B5 Y2 (space group #14), neutral yttrium monovacancy (VY), 4e (0.23, 0.19, 0.13), Y-rich environment
functional: r2SCAN
defect formation energy: 4.42 eV

Al1 C1 Fe3 (space group #166), neutral iron monovacancy (VFe), Fe-rich
functional: r2SCAN
defect formation energy: 1.24 eV

As1 Cr1 Fe1 O3 Sr2 (space group #129), neutral iron monovacancy (VFe), Fe-rich
functional: r2SCAN
defect formation energy: 0.60 eV

Ba4 K1 O1 Sb3 (space group #140), neutral antimony monovacancy (VSb), Wyckoff site 8h, x = 0.38, y = 0.88, z = 0, antimony-rich growth
functional: r²SCAN+rVV10
defect formation energy: 2.42 eV

strontium tetraborate (space group #31), neutral oxygen monovacancy (VO), 4b lattice site, (x, y, z) = (0.14, 0.73, 0.13), O-rich chemical potential limit
functional: r2SCAN
defect formation energy: 6.31 eV

Ba2 Mn1 O3 (space group #15), neutral manganese monovacancy (VMn), Mn-rich
functional: r²SCAN+U
defect formation energy: 2.90 eV

MnP-type PdGe (space group Pnma), neutral Pd vacancy, Pd-rich
functional: r2SCAN
defect formation energy: 1.69 eV

As1 La1 Te1 (space group #62), neutral arsenic monovacancy (VAs), As-rich
functional: r²SCAN+rVV10
defect formation energy: 1.56 eV

HfZr3O8 (space group I-42m), neutral Zr vacancy, site 4d at 0 0.5 0.25, Zr-rich
functional: r2SCAN
defect formation energy: 14.65 eV

hafnium disulfide (space group #194), neutral sulfur monovacancy (VS), S-rich
functional: r²SCAN+rVV10
remark: Another defect let the crystal relax to a form that is 11 meV per atom lower, so the crystal is unstable at 0 K, and these numbers are for the undistorted form
defect formation energy: 3.99 eV

langasite-type Sr3Al3TaSi2O14, neutral strontium monovacancy (VSr), Sr-rich
functional: r2SCAN
defect formation energy: 11.25 eV

Al1 Mn2 V1 (space group #225), neutral vanadium monovacancy (v_V), V-rich
functional: r2SCAN
defect formation energy: 2.48 eV

Si1 Ta2 V3 (space group #194), neutral vanadium monovacancy (v_V), V-rich
functional: r2SCAN
defect formation energy: 2.44 eV

Al1 La3 S7 Ti1 (space group #173), neutral sulfur monovacancy (VS), 6c site (0.1, 0.58, 0.28), under S-rich conditions
functional: r2SCAN
defect formation energy: 4.01 eV

Hf1 O8 Sr6 (space group #225), neutral strontium monovacancy (VSr), Sr-rich
functional: r2SCAN
defect formation energy: 8.54 eV

H9 In1 N2 O8 P2 (space group #43), neutral hydrogen monovacancy (VH), 8a site (0, 0, 0.72), H-rich conditions
functional: r2SCAN
defect formation energy: 2.69 eV

As2 Ca1 O6 (space group #162), neutral calcium monovacancy (VCa), Ca-rich
functional: r2SCAN
defect formation energy: 13.00 eV

Ca1 F4 Pd1 (space group #140), neutral calcium monovacancy (VCa), Ca-rich
functional: r2SCAN
defect formation energy: 10.18 eV

ordered ZnSe0.5S0.5 (space group #115), neutral zinc monovacancy (VZn), Zn-rich
functional: r2SCAN
defect formation energy: 4.04 eV

ordered AgGaSe0.5S1.5 (space group #5), neutral gallium monovacancy (VGa), Ga-rich
functional: r2SCAN
defect formation energy: 4.53 eV

CrB-type HfAl (space group Cmcm), neutral Hf vacancy, Hf-rich
functional: r2SCAN
defect formation energy: 3.39 eV

Cr2 Ni1 S4 (space group #12), neutral nickel monovacancy (VNi), Ni-rich
functional: r2SCAN
defect formation energy: 1.34 eV

monoclinic BaBiO3 (space group C2/m), neutral Ba vacancy, Ba-rich
functional: r2SCAN
defect formation energy: 6.71 eV

La2 Mn1 S6 Zr1 (space group #14), neutral lanthanum monovacancy (VLa), La-rich
functional: r2SCAN
defect formation energy: 8.21 eV

ordered Hg0.5Cd0.5Te (space group #115), neutral cadmium monovacancy (VCd), Cd-rich
functional: r²SCAN+rVV10
defect formation energy: 2.09 eV

delta-tantalum nitride (space group #225), neutral tantalum monovacancy (VTa), Ta-rich
functional: r2SCAN
remark: Another defect let the crystal relax to a form that is 58 meV per atom lower, so the crystal is unstable at 0 K, and these numbers are for the undistorted form
defect formation energy: -1.75 eV

Ge3 Ni5 (space group #15), neutral germanium monovacancy (VGe), Wyckoff position 8f (0.15, 0.07, 0.55), in the Ge-rich limit
functional: r2SCAN
defect formation energy: 1.97 eV

ZrAuGa (space group P63/mmc), neutral Au vacancy, Au-rich
functional: r2SCAN
defect formation energy: 1.83 eV

hexagonal monocalcium aluminate, neutral oxygen monovacancy (VO), 6c site (0.12, 0.38, 0.51), under O-rich conditions
functional: r2SCAN
defect formation energy: 6.46 eV

C1 Si1 V3 (space group #63), neutral carbon monovacancy (v_C), C-rich
functional: r2SCAN
defect formation energy: 1.70 eV

DyZn2 (space group Imma), neutral Zn vacancy, Zn-rich
functional: r2SCAN
defect formation energy: 1.77 eV

åkermanite-type Sr2CuSi2O7, neutral oxygen monovacancy (VO), Wyckoff position 8f (0.08, 0.19, 0.82), in the O-rich limit
functional: r2SCAN
defect formation energy: 4.71 eV